DFT results

crystal; space group; case; theory; remark; indium-115 isotropic HFC constant [MHz]; anisotropic ¹¹⁵In hyperfine interaction constant b (A∥ = a + 2b) [MHz]
bixbyite In2O3; Ia-3; Ge on In's site next to Mg on In's site, charge +1, spin 1/2, on the In site with 6 O at a mean 2.18 Å and the In site with 6 O at a mean 2.19 Å, about C1 symmetry, nucleus: In with 5 O at 2.09 to 2.19 Å, 2.6 Å from the atom with the most spin; PBEsol on HSE06 geometries; "a lower, rearranged state exists; the isotropic part lacks core polarization"; -117; 1.45
zinc-blende InP; F-43m; O on P's site next to S on P's site, charge +1, spin 1/2, about Cs symmetry, nucleus: In with 1 O at 2.31 Å and 3 P at 2.56 to 2.58 Å, 3.73 Å from the atom with the most spin; PBEsol on HSE06 geometries; "this charge is never the stable one; the isotropic part lacks core polarization"; 338; 19.7